Computed values

a-InGaZnO4 (cooling rate 270 K/ps), O atom (bonded to 2 Ga and 2 Zn; to 2 Ga and 1 Zn without the defect; 2.74 Å from the defect) at interstitial H (charge -1; as H on metal; nearest metals Ga at 1.6 Å, Zn at 3.0 Å, In at 3.0 Å, Zn at 3.1 Å and Ga at 3.2 Å) by LAK on r²SCAN geometries (remark: such values missed their lab check; a learned potential made the glass; usually not the lowest form at this charge; includes a lasting rearrangement of the glass) → NQCC C_Q for ¹⁷O -2.85 MHz
a-In–Ga–Zn–O with cation ratio In:Ga:Zn = 1:3:2, O atom (bonded to 2 Ga and 1 Zn at 1.85 to 1.98 Å) (the lower in coupling of 2 such), pristine, quenched model 1 by LAK on r²SCAN geometries (remark: such values missed their lab check; a learned potential made the glass) → NQCC C_Q for ¹⁷O 3.98 MHz
a-In–Ga–Zn–O with cation ratio In:Ga:Zn = 5:1:3, O atom (bonded to 1 In, 1 Ga and 2 Zn; to 2 In and 1 Ga without the defect; 3.41 Å from the defect) at interstitial H (charge -1; as a hydroxyl; nearest metals In at 2.5 Å, In at 2.6 Å, In at 2.6 Å, In at 2.7 Å and Zn at 3.4 Å) by DFT-r2SCAN (remark: such values missed their lab check; a learned potential made the glass; it may ionize in a larger cell; metals trap two of the electrons, and in HSE06 such forms are almost never as stable as charge +1; includes a lasting rearrangement of the glass) → NQCC C_Q for ¹⁷O -2.96 MHz, asymmetry ηQ of the quadrupole coupling tensor 0.80
a-In–Ga–Zn–O with cation ratio In:Ga:Zn = 3:1:2, O atom (bonded to 3 In and 1 Zn at 1.92 to 2.28 Å), pristine, quenched model 1 by DFT-r2SCAN (remark: such values missed their lab check; a learned potential made the glass) → NQCC C_Q for ¹⁷O -1.71 MHz, asymmetry ηQ of the quadrupole coupling tensor 0.51
amorphous In-Zn oxide (In:Zn = 2:1), O atom (bonded to 4 In; 2.60 Å from the defect) at an O vacancy (charge +2; the missing O was bonded to 3 In and 1 Zn; nearest metals Zn at 1.9 Å, In at 2.3 Å, In at 2.6 Å, In at 2.7 Å and In at 3.2 Å) by HSE06 on r²SCAN geometries (remark: such values missed their lab check; a learned potential made the glass) → NQCC C_Q for ¹⁷O 4.37 MHz
amorphous In-Ga-Zn oxide (In:Ga:Zn = 2:2:1), O atom (bonded to 3 In at 2.02 to 2.32 Å), defect-free, quenched sample 3 by DFT-r2SCAN (remark: such values missed their lab check; a learned potential made the glass) → NQCC C_Q for ¹⁷O 4.48 MHz, asymmetry ηQ of the quadrupole coupling tensor 0.49
amorphous indium gallium oxide with an atomic In:Ga ratio of 3:1, O atom (bonded to 3 In; 2.57 Å from the defect) at interstitial H (charge -1; as H on metal; nearest metals In at 1.9 Å, In at 2.0 Å, Ga at 3.0 Å, In at 3.1 Å and In at 3.4 Å) by HSE06 on r²SCAN geometries (remark: such values missed their lab check; a learned potential made the glass; usually not the lowest form at this charge; includes a lasting rearrangement of the glass) → NQCC C_Q for ¹⁷O 5.03 MHz
a-In–Ga–Zn–O with cation ratio In:Ga:Zn = 5:1:6, O atom (bonded to 1 In and 3 Zn at 1.93 to 2.11 Å), pristine, quenched model 3 by DFT-r2SCAN (remark: such values missed their lab check; a learned potential made the glass) → NQCC C_Q for ¹⁷O 0.94 MHz, asymmetry ηQ of the quadrupole coupling tensor 0.85
amorphous In-Ga-Zn oxide (In:Ga:Zn = 1:1:2), O atom (bonded to 1 In and 3 Zn; 3.11 Å from the defect) at interstitial H (charge +1; as a hydroxyl; nearest metals Zn at 2.3 Å, In at 2.5 Å, Zn at 2.6 Å, In at 2.7 Å and Zn at 3.2 Å) by LAK on r²SCAN geometries (remark: such values missed their lab check; a learned potential made the glass) → NQCC C_Q for ¹⁷O -1.38 MHz
amorphous indium gallium oxide with an atomic In:Ga ratio of 1:1, O atom (bonded to 2 In and 1 Ga at 1.82 to 2.21 Å), pristine, quenched model 4 by LAK on r²SCAN geometries (remark: such values missed their lab check; a learned potential made the glass) → NQCC C_Q for ¹⁷O 3.60 MHz
a-In–Ga–Zn–O with cation ratio In:Ga:Zn = 4:1:1, O atom (bonded to 2 In and 2 Zn; 3.15 Å from the defect) at an O vacancy (charge 0; the missing O was bonded to 1 In, 1 Ga and 2 Zn; nearest metals Ga at 1.6 Å, In at 1.7 Å, Zn at 2.4 Å, Zn at 2.5 Å and Zn at 3.5 Å) by DFT-r2SCAN (remark: such values missed their lab check; a learned potential made the glass) → NQCC C_Q for ¹⁷O -1.71 MHz, asymmetry ηQ of the quadrupole coupling tensor 0.72
Ga2O3 in the amorphous state, O atom (bonded to 3 Ga; 3.46 Å from the defect) at an O vacancy (charge 0; the missing O was bonded to 3 Ga; nearest metals Ga at 1.2 Å, Ga at 1.9 Å, Ga at 2.5 Å, Ga at 3.3 Å and Ga at 3.4 Å) by HSE06 on r²SCAN geometries (remark: such values missed their lab check; a learned potential made the glass; includes a lasting rearrangement of the glass) → NQCC C_Q for ¹⁷O 6.40 MHz
a-In–Ga–Zn–O with cation ratio In:Ga:Zn = 1:3:6, O atom (bonded to 2 Ga and 1 Zn; 2.66 Å from the defect) at an O vacancy (charge 0; the missing O was bonded to 2 Ga and 1 Zn; nearest metals Ga at 1.3 Å, Ga at 1.3 Å, Zn at 3.0 Å, Zn at 3.0 Å and Zn at 3.5 Å) by DFT-r2SCAN (remark: such values missed their lab check; a learned potential made the glass; includes a lasting rearrangement of the glass) → NQCC C_Q for ¹⁷O 5.46 MHz, asymmetry ηQ of the quadrupole coupling tensor 0.83
amorphous In-Zn oxide (In:Zn = 1:3), O atom (bonded to 4 Zn; 3.59 Å from the defect) at an O vacancy holding one H (charge +1; as H on metal; the missing O was bonded to 1 In and 3 Zn; nearest metals Zn at 1.9 Å, Zn at 2.0 Å, In at 2.3 Å, Zn at 2.4 Å and Zn at 3.1 Å) by HSE06 on r²SCAN geometries (remark: such values missed their lab check; a learned potential made the glass) → NQCC C_Q for ¹⁷O -1.35 MHz
amorphous In-Ga-Zn oxide (In:Ga:Zn = 1:4:1), O atom (bonded to 2 Ga and 1 Zn; 2.56 Å from the defect) at an O vacancy holding one H (charge -1; as H on metal; the missing O was bonded to 1 In and 2 Ga; nearest metals Ga at 1.4 Å, In at 1.9 Å, Ga at 2.1 Å, In at 3.4 Å and Ga at 3.5 Å) by DFT-r2SCAN (remark: such values missed their lab check; a learned potential made the glass; metals trap two of the electrons, and in HSE06 such forms are almost never as stable as charge +1; the sign means little, as η is near 1) → NQCC C_Q for ¹⁷O -3.98 MHz, asymmetry ηQ of the quadrupole coupling tensor 0.97
a-In–Ga–Zn–O with cation ratio In:Ga:Zn = 2:1:3, O atom (bonded to 1 In, 1 Ga and 1 Zn; 2.55 Å from the defect) at an O vacancy (charge 0; the missing O was bonded to 1 In, 2 Ga and 1 Zn; nearest metals Ga at 1.5 Å, In at 1.9 Å, Zn at 2.0 Å, Ga at 2.4 Å and In at 3.2 Å) by DFT-r2SCAN (remark: such values missed their lab check; a learned potential made the glass; the sign means little, as η is near 1) → NQCC C_Q for ¹⁷O 4.34 MHz, asymmetry ηQ of the quadrupole coupling tensor 0.97
a-In–Ga–Zn–O with cation ratio In:Ga:Zn = 4:2:3, O atom (bonded to 2 In and 2 Zn at 2.00 to 2.19 Å), pristine, quenched model 5 by LAK on r²SCAN geometries (remark: such values missed their lab check; a learned potential made the glass) → NQCC C_Q for ¹⁷O 2.34 MHz
amorphous In-Ga-Zn oxide (In:Ga:Zn = 2:1:2), O atom (bonded to 2 In and 2 Zn; 3.43 Å from the defect) at interstitial H (charge +1; as a hydroxyl; nearest metals Zn at 2.4 Å, Zn at 2.5 Å, In at 2.8 Å, Ga at 3.0 Å and In at 3.1 Å) by LAK on r²SCAN geometries (remark: such values missed their lab check; a learned potential made the glass) → NQCC C_Q for ¹⁷O 2.69 MHz
amorphous indium zinc oxide with an atomic In:Zn ratio of 1:1, O atom (bonded to 2 In and 1 Zn; 2.66 Å from the defect) at interstitial H (charge -1; as a hydroxyl; nearest metals In at 2.6 Å, In at 2.6 Å, Zn at 2.7 Å, In at 2.7 Å and Zn at 2.7 Å) by DFT-r2SCAN (remark: such values missed their lab check; a learned potential made the glass; the structure isn't a minimum in HSE06; it may ionize in a larger cell; metals trap two of the electrons, and in HSE06 such forms are almost never as stable as charge +1; includes a lasting rearrangement of the glass; the sign means little, as η is near 1) → NQCC C_Q for ¹⁷O 4.60 MHz, asymmetry ηQ of the quadrupole coupling tensor 0.91
a-In–Ga–Zn–O with cation ratio In:Ga:Zn = 2:1:1, O atom (bonded to 2 In and 1 Ga at 1.82 to 2.12 Å), pristine, quenched model 7 by DFT-r2SCAN (remark: such values missed their lab check; a learned potential made the glass; the sign means little, as η is near 1) → NQCC C_Q for ¹⁷O -3.33 MHz, asymmetry ηQ of the quadrupole coupling tensor 0.96
amorphous In-Ga-Zn oxide (In:Ga:Zn = 1:1:4), O atom (bonded to 1 In, 1 Ga and 1 Zn at 1.82 to 2.16 Å), defect-free, quenched sample 3 by r²SCAN with semicore states (remark: such values missed their lab check; a learned potential made the glass; the sign means little, as η is near 1) → NQCC C_Q for ¹⁷O 4.85 MHz
a-In–Ga–Zn–O with cation ratio In:Ga:Zn = 2:3:1, O atom (bonded to 3 Ga at 1.83 to 1.87 Å), pristine, quenched model 2 by DFT-r2SCAN (remark: such values missed their lab check; a learned potential made the glass) → NQCC C_Q for ¹⁷O 6.42 MHz, asymmetry ηQ of the quadrupole coupling tensor 0.36
amorphous gallium zinc oxide with an atomic Ga:Zn ratio of 2:1, O atom (bonded to 2 Ga and 1 Zn; 2.91 Å from the defect) (the higher in coupling of 2 such) at an O vacancy (charge 0; the missing O was bonded to 3 Ga; nearest metals Ga at 1.6 Å, Ga at 1.7 Å, Ga at 2.4 Å, Ga at 2.8 Å and Zn at 3.1 Å) by HSE06 on r²SCAN geometries (remark: such values missed their lab check; a learned potential made the glass; includes a lasting rearrangement of the glass) → NQCC C_Q for ¹⁷O 5.90 MHz
amorphous gallium zinc oxide with an atomic Ga:Zn ratio of 1:5, O atom (bonded to 1 Ga and 2 Zn at 1.85 to 1.97 Å), pristine, quenched model 2 by LAK on r²SCAN geometries (remark: such values missed their lab check; a learned potential made the glass) → NQCC C_Q for ¹⁷O 5.65 MHz
In2O3 in the amorphous state, O atom (bonded to 3 In; 2.89 Å from the defect) at interstitial H (charge -1; as H on metal; nearest metals In at 1.8 Å, In at 1.9 Å, In at 2.8 Å, In at 2.9 Å and In at 3.5 Å) by LAK on r²SCAN geometries (remark: such values missed their lab check; a learned potential made the glass; usually not the lowest form at this charge; the sign means little, as η is near 1) → NQCC C_Q for ¹⁷O -3.70 MHz